Computed values

Calculations on PtPdF₈ (platinum palladium fluoride) in C2 with GGA-PBE (remark: doubtful) yield a hole effective mass (harmonic mean over directions) of 3.415 m_e.
Calculations on ScGe₂SbSe₅ in P3m1 (+3% axial strain along [11̄00] at fixed cross-section) with LDA yield a strain energy of 6.659 meV per atom and a longitudinal stress in uniaxial tension (+) or compression (−) of 2.819 GPa.